compound & symmetry & system & theory & remark & result \\
\hline
Pb$_{5}$SnS$_{6}$ (lead tin sulfide) & #10 & (110) face, 10.8 Å thick & PBEsol & - & surface energy 0.43 J/m² \\
Ga$_{7}$P$_{4}$Sb$_{3}$ & #8 & Si incorporated on the Sb sublattice (SiSb) (site 1 of 3), on 1 of 9 sublattice sites & PBEsol & - & substitution energy 0.15 eV \\
6R-tantalum disulfide & - & Ce incorporated on the Ta sublattice (CeTa) (site 2 of 2), on 1 of 8 sublattice sites & r2SCAN+D3(BJ) & - & density of states within about 0.4 eV of the Fermi level 0.534 states/eV per atom \\
Sb4STe5 & Cm & sheet, 2 layers & HLE17 & doubtful & electron affinity 5.17 eV \\
TaAu5 & - & (10-10) film, about 13 Å thick ({11-20} on the underlying hexagonal axes), with Hg for the outermost Au & r2SCAN & - & work function 4.36 eV \\
Rh4PtAl5 & P4/mmm & - & WC & - & density of states within about 0.2 eV of the Fermi level 0.277 states/eV per atom \\
Sn5Ge2Si5 & Pm & Ga substituting for Sn (next to 1 Ge and 3 Sn), 1 in 10 & BEEF-vdW & doubtful: it includes the strain energy of another functional's geometry & substitution energy -0.37 eV \\
Sr$_{3}$Sb$_{2}$S$_{4}$Te$_{2}$ & #166 & neutral interstitial Te (Te$_\text{i}$), calculated in a cell of 33 atoms & rev-vdW-DF2 & doubtful: it relaxed to a cell whose proportions differ from the given one's by over 8% & calculated widest gap near the Fermi level 0.600 eV; calculated gap between filled and empty levels 0.600 eV \\
Ag$_{2}$GeS$_{3}$ & #44 & (100) face, 7.6 Å thick & PBEsol & - & ionization potential 5.58 eV \\
RbAu$_{2}$PSe$_{4}$ & #23 & (100) face, 12.8 Å thick & HISS & - & electron affinity 2.88 eV \\
Y$_{3}$Te$_{2}$S$_{2}$ & #12 & (001) face, 21.5 Å thick & PBEsol & - & density of states within about 0.2 eV of the Fermi level 0.267 states/eV per atom \\
NiAs-type titanium monoselenide & - & (11-20) face, 5.0 Å thick & HSE06 & doubtful: it includes the strain energy of another functional's geometry & surface energy 0.83 J/m² \\
Y$_{4}$BiP$_{3}$S$_{4}$ & #121 & - & SG4 & - & volume 19.9 Å³ per atom \\
intermetallic IrCo$_{2}$Pt & #129 & - & MS-PBEl & - & density of states within about 0.2 eV of the Fermi level 1.103 states/eV per atom; spin polarisation near the Fermi level -2.91 %; largest spin moment on one atom 1.924 μB \\
intermetallic Ni$_{4}$Au$_{3}$ & #139 & (100) face, 6.9 Å thick & r2SCAN & doubtful: it includes the strain energy of another functional's geometry & surface energy 1.52 J/m² \\
intermetallic AgCu$_{2}$Zn$_{3}$ & #123 & neutral Ag antisite on the Zn site (AgZn) (14-fold site), calculated in a cell of 24 atoms & r2SCAN+rVV10 & doubtful & density of states within about 0.4 eV of the Fermi level 0.234 states/eV per atom \\
Zn4Ge4TeSe3 & P3m1 & - & MACE-MPA-0 (machine-learned potential) & - & highest zone-centre vibration of the computed cell 160.8 cm⁻¹ \\
sodium metathioborate & #167 & As incorporated on the S sublattice (AsS) (2-fold site), on 1 of 24 sublattice sites & r2SCAN+D3(BJ) & - & substitution energy 2.82 eV \\
LiLuC$_{2}$O$_{6}$ & #148 & - & r2SCAN & - & lattice constant a 4.798 Å; lattice constant c 15.62 Å \\
LiCa$_{2}$RuO$_{6}$ (lithium calcium ruthenium oxide) & #14 & neutral Ru antisite on the Li site (RuLi), calculated in a cell of 40 atoms & r2SCAN & - & mean outward shift of the defect site's first shell of neighbours -0.130 Å; largest shift of a host atom 0.172 Å \\
intermetallic CoPdNi$_{3}$ & #160 & (11-20) face, 7.6 Å thick & LDA & - & work function 4.67 eV \\
Pd$_{2}$AsTe & #14 & (100) face, 8.1 Å thick & HSE06 & - & density of states within about 0.2 eV of the Fermi level 0.289 states/eV per atom \\
Pd3Te4 & Fd-3m & S substituting for Te, 3.12% S & PBEsol & - & density of states within about 0.4 eV of the Fermi level 0.538 states/eV per atom \\
WCo3Al2 & P4/mmm & - & EAM (force field) & doubtful: it relaxed to a cell whose proportions differ from the given one's by over 8% & volume 13.9 Å³ per atom \\
CoCrP$_{2}$ (cobalt chromium phosphide) & #11 & (001) face, 11.6 Å thick & N12 & - & density of states within about 0.2 eV of the Fermi level 0.864 states/eV per atom \\
intermetallic TaNb$_{2}$Al$_{9}$ & #12 & (100) face, 8.6 Å thick & r2SCAN & - & density of states within about 0.2 eV of the Fermi level 0.740 states/eV per atom \\
RbAuC2 & P4/mmm & Sr substituting for Rb, 1 in 8 & r2SCAN & - & substitution energy -0.71 eV \\
Cu$_{2}$Si (copper silicide) & #189 & - & HSE06 & - & density of states within about 0.2 eV of the Fermi level 0.197 states/eV per atom \\
Pd$_{5}$Zn$_{2}$Si (palladium zinc silicide) & #55 & - & PET-OMAD-S (machine-learned potential) & - & shear modulus (Hill average) 58.67 GPa; Young's modulus (Hill average) 157.6 GPa; Poisson's ratio (Hill average) 0.344; longitudinal speed of sound in a polycrystal 4.873 km/s; transverse speed of sound in a polycrystal 2.379 km/s; elastic Debye temperature 331.4 K \\
Y$_{2}$Co$_{3}$AlGe$_{4}$ (yttrium cobalt aluminum germanide) & #115 & neutral Ge antisite on the Co site (GeCo) (5-fold site), 30-atom host supercell, chemical potentials taken from the elemental phases & MACE-MPA-0 (machine-learned potential) & - & formation energy 0.87 eV \\
InGa6P7 & Imm2 & neutral Ga vacancy (site 3 of 3), 28-atom cell, from the pure elements & BEEF-vdW & doubtful: it includes the strain energy of another functional's geometry & formation energy 4.09 eV \\
Zn4S3Te & P-4m2 & neutral S vacancy (site 2 of 2), 32-atom cell, from the pure elements & HSE06 & doubtful: it includes the strain energy of another functional's geometry & formation energy 3.84 eV \\